Simulation summary

With DFT-r2SCAN, we obtain for hexagonal CoRu4Rh3 (P-6m2, no. 187) a bulk modulus of 295 GPa.

Calculations on tetragonal Rb13Fe17O32 (I-4, no. 82) with r2SCAN+U yield a bulk modulus of 60 GPa.

With DFT-r2SCAN, we obtain for monoclinic NaFeCr4S8 (Cm, no. 8) a bulk modulus of 57 GPa.

With DFT-r2SCAN, we obtain for orthorhombic Si2B11P (Cmc2_1, no. 36) a bulk modulus of 160 GPa.

Calculations on rhombohedral lithium hexafluoroantimonate (R-3, no. 148) with r2SCAN+rVV10 yield a bulk modulus of 27 GPa.

Calculations on monoclinic Ti2ReO6 (P2_1/c, no. 14) with DFT-r2SCAN yield a bulk modulus of 218 GPa.

With DFT-r2SCAN, we obtain for tetragonal ThFeSi (I4_1md, no. 109) a bulk modulus of 107 GPa.

With r2SCAN+U, we obtain for TiVO4 (C2/m) a bulk modulus of 177 GPa.

With r2SCAN+U, we obtain for trigonal Cu3FeGaRh3O9 (P3m1, no. 156) a bulk modulus of 193 GPa.

With r2SCAN+rVV10, we obtain for rhombohedral BaSn2Sb2 (R-3m, no. 166) a bulk modulus of 39 GPa.

Calculations on Rh2O3(II)-type Fe2O3 (Pbcn) with r2SCAN+U yield a bulk modulus of 215 GPa. Measurements on Fe2O3 (hematite, R-3c) find a bulk modulus of 225 GPa (isothermal).

With DFT-PBEsol, we obtain for cubic ScTi4Cu8Zn3 (Pm-3m, no. 221) a bulk modulus of 138 GPa.

With r2SCAN+rVV10, we obtain for hexagonal Nb3S4 (P6_3/m, no. 176) a bulk modulus of 99 GPa.

Calculations on monoclinic C6Te2F12 (P2_1/c, no. 14) with r2SCAN+rVV10 yield a bulk modulus of 14 GPa.

Calculations on monoclinic bismuth manganite (C2/c, no. 15) with r2SCAN+U yield a bulk modulus of 119 GPa.

With DFT-r2SCAN, we obtain for hexagonal Ti7CrGa4 (P6_3/mmc, no. 194) a bulk modulus of 118 GPa.

With DFT-r2SCAN, we obtain for YCo (R-3m) a bulk modulus of 59 GPa.

Calculations on monoclinic Ti2Nb3Te4 (C2/m, no. 12) with DFT-r2SCAN yield a bulk modulus of 78 GPa.

With DFT-r2SCAN, we obtain for monoclinic Zr4V3CrAs4 (Pm, no. 6) a bulk modulus of 139 GPa.

With DFT-r2SCAN, we obtain for cubic TiNbMn2 (Fm-3m, no. 225) a bulk modulus of 185 GPa.

Calculations on tetragonal S4O12 (P-42_1c, no. 114) with r2SCAN+D4 yield a bulk modulus of 14 GPa.

With r2SCAN+U, we obtain for ponomarevite (K4Cu4OCl10) a bulk modulus of 17 GPa.

Calculations on orthorhombic W2MnB4 (Immm, no. 71) with DFT-PBEsol yield a bulk modulus of 319 GPa.

With DFT-r2SCAN, we obtain for rhombohedral HgCoS2 (R3m, no. 160) a bulk modulus of 62 GPa.